- Si2 Ti1, thin film exposing the (010) face, about 10 Å thick, with Ge for the outermost Si: PBE vacuum work function 4.6 eV
- HfTi2C3 (space group P-3m1), (10-10) surface, 10.9 Å film: r2SCAN vacuum work function 4.0 eV
- Pb5Sb (space group R32), (10-10) surface, 5.2 Å film: PBEsol vacuum work function 4.1 eV
- Mn2AlSb, (100) film, about 10 Å thick (on the ordered crystal's own axes): r2SCAN vacuum work function 4.3 eV
- Ce1 Hf1 N2 (space group P4/mmm), (110) facet, 4.8 Å film: PBEsol vacuum work function 2.5 eV
- Ta, thin film exposing the (001) face, about 13 Å thick: PBEsol vacuum work function 3.9 eV
- C3 Si2, thin film exposing the (001) face, about 8 Å thick, with Ge for the outermost Si: PBEsol vacuum work function 4.8 eV
- Ni1 Se1 (space group P4/nmm), freestanding sheet, 4 layers: optB86b-vdW vacuum work function 5.0 eV
- Fe2CoNi (space group Cm), (010) surface, 3.8 Å film: r2SCAN+rVV10 vacuum work function 4.1 eV
- VSe2, Br substituting for Se in a sheet, 4.17% Br: PBE vacuum work function 4.9 eV
- Re1 W3 (space group Immm), (010) facet, 8.9 Å film: WC vacuum work function 5.1 eV
- Ni2 V1, thin film exposing the (010) face, about 7 Å thick, with Cr for the outermost V: AM05 vacuum work function 4.1 eV
- Pt1 Rh1 (space group P4/mmm), (110) facet, 5.8 Å film: revPBE vacuum work function 5.2 eV
- Ge2 Pb1 Si1 (space group R3m), (11-20) facet, 12.7 Å film: r2SCAN+SOC vacuum work function 4.6 eV
- Nb1 Sc1 Se2 Te2, freestanding sheet: PBEsol vacuum work function 5.1 eV
- trigonal Ti2C (space group R-3m), (11-20) facet, 6.1 Å film: PBEsol vacuum work function 3.2 eV
- C3 Nb1 Ta2 (space group P-3m1), (10-10) facet, 8.2 Å film: PBE vacuum work function 3.9 eV
- ordered Zr0.5Ti0.5Te2, niobium at the zirconium position in a sheet, 16.7% Nb: PBEsol vacuum work function 4.8 eV
- Au5 Pt1 (space group C2/m), (100) facet, 7.1 Å film: PBE vacuum work function 5.3 eV
- C3 Hf2 Ti1 (space group P-3m1), (10-10) facet, 5.6 Å film: r2SCAN vacuum work function 3.8 eV
- YCI, Cl substituting for C in a sheet, 12.5% Cl: PBEsol vacuum work function 4.5 eV
- β-FeB (space group Pnma), (001) surface, 8.0 Å film: optB86b-vdW vacuum work function 4.9 eV; vs expt.: FeB (Pnma): work function 3.6 eV
- C1 Hf3 N2 (space group Immm), (010) facet, 4.6 Å film: revPBE vacuum work function 2.7 eV
- S-phase MgCuAl2, (001) facet, 14.1 Å film: r2SCAN vacuum work function 4.3 eV